crystal; space group; method; result
plutonium tetrabromide; #12; r2SCAN+rVV10; "effective mass of holes within the layers 1.1 m0; m_h* (DOS) 1.1 m0; valence band effective density of states N_v at 300 K 2.9e+19 cm⁻³; E(VB) − E(VB−1) in the spin channel of the valence-band maximum 0.04 eV; energy offset to the valence-band maximum of the other spin channel 0.26 eV"
Cs2AgCrS4 (cesium silver chromium sulfide); #70; HSE; calculated bandgap 0.93 eV
Sn4Te3S; R-3m; r2SCAN+rVV10; "number of electrons in occupied 5s states per Sn atom 1.9; normalized first moment of the occupied Sn 5s projected density of states about E_F -6.72 eV; number of electrons in occupied 5p states per Sn atom 1.9; number of electrons in occupied 5s states per Te atom 1.8; normalized first moment of the occupied Te 5s projected density of states about E_F -11.97 eV; number of electrons in occupied 5p states per Te atom 4.3"
intermetallic ZrCu; #8; r²SCAN; "Fermi-level DOS projected onto Zr 4d orbitals (per eV per Zr atom) 1.31; Fermi-level DOS projected onto Cu 3d orbitals (per eV per Cu atom) 0.16"
Li2Mg6Pd; P-3m1; r²SCAN; E_f -0.21 eV per atom
pyroxmangite (manganese metasilicate); #2; HSE; maximum absolute site-projected moment within Mn spheres 4.27 Bohr magnetons
intermetallic MgCu2Au6; #12; r²SCAN; DOS at E_F with SOC 0.26 per eV per atom
Bi3Te2Se; P-3m1; r2SCAN+rVV10; "elastic shear modulus 18.8 GPa; Young's modulus 47.3 GPa; Poisson ratio 0.26; volumetric mass density 7.98 g cm⁻³; bulk modulus 30.0 GPa; universal elastic anisotropy index 2.0"
CsKPtF6 (cesium potassium platinum fluoride); #163; r²SCAN; volume per atom 22.2 Å³ per atom
Sc3HfZr4N8 (scandium hafnium zirconium nitride); #166; r²SCAN; "real relative permittivity (n² − k²) at 633 nm -7.5; ε″(633 nm) 1.4"
PbPt2O4; P-1; r²SCAN; "Fermi-level DOS projected onto Pb 6s orbitals (per eV per Pb atom) 0.15; Fermi-level DOS projected onto Pb 6p orbitals (per eV per Pb atom) 0.090; Fermi-level DOS projected onto Pt 5d orbitals (per eV per Pt atom) 0.53; Fermi-level DOS projected onto O 2p orbitals (per eV per O atom) 0.26"
K2CN4O5; #14; r²SCAN; "number of electrons in occupied 3p states per K atom 6.0; centre of gravity of the occupied K 3p states with respect to the top of the valence band -11.22 eV; number of electrons in occupied 2p states per C atom 1.7; centre of gravity of the occupied C 2p states with respect to the top of the valence band -6.14 eV; number of electrons in occupied 2p states per N atom 2.6; centre of gravity of the occupied N 2p states with respect to the top of the valence band -4.36 eV"
ZrPd3Ge2 (zirconium palladium germanide); #26; r²SCAN; "real relative permittivity (n² − k²) at 633 nm 3.6; ε″(633 nm) 17"
KAcTe2 (potassium actinium telluride); #166; r2SCAN+rVV10 shifted to the HSE06 gap; "calculated absorption onset energy minus bandgap 0.47 eV; lowest photon energy with direct absorption coefficient α_dir ≥ 10 μm⁻¹ 3.07 eV; optical absorption coefficient for vertical transitions at a wavelength of 589 nm 0.00 per μm; theoretical maximum power conversion efficiency of a 0.5 μm thick solar cell from direct absorption 4.0 %"
intermetallic Ti2Ni3Rh3; #47; r²SCAN; net spin moment 0.23 μB/atom
EuPdCuP2 (europium palladium copper phosphide); #119; r²SCAN; mean interband ε″ (800–2500 nm) 21